Calculated properties

formula	symmetry	method	formation energy [eV per atom]
ZrNbO3N	Pca21	HSEsol	-2.79
Ca3InO4	Pm-3m, cubic	DFT (PBEsol)	-2.53